First-principles data

compound; symmetry; functional; cell volume per atom [Å³/atom]
WNi3P4; Pca21; r2SCAN+rVV10; 13
Sr2Ge2Si; P42/mcm, #132; r2SCAN; 28
Ni3Cu3Te; Amm2; r2SCAN; 13
LuMnMoO4; Imma, #74; r2SCAN+U; 13
CoGe7; R-3m, #166; r2SCAN; 20
NbRuS4; C2/m, #12; r2SCAN+rVV10; 19
TiSnO4; Cmmm, #65; r2SCAN+rVV10; 11
ScNi2Pd4; Cmmm; PBEsol; 14